First-principles data

[rev-vdW-DF2//r2SCAN+rVV10] amorphous Si2N2O with 1.7 NH2, 3.4 OH and 3.4 NH per nm², reaction O-H* + PCl3 → O-PCl2* + HCl, 1.18 nm² cell (remark: r2SCAN+rVV10 missed its lab check on barriers; its edge-sharing tetrahedra may be unusually reactive; one patch of a glass that a learned potential made; the slab has a lower form): activation barrier (from the adsorbed state) = 0.93 eV, transition-state energy (relative to the separated reactants) = 0.42 eV
[ωB97M-V//ωB97X-D3(BJ)] gas-phase dissociation SiF4(NH3)⁺ (in loosely held pieces) → SiF4 + NH3⁺ (remark: not checked against measurements): dissociation energy at 0 K = 0.34 eV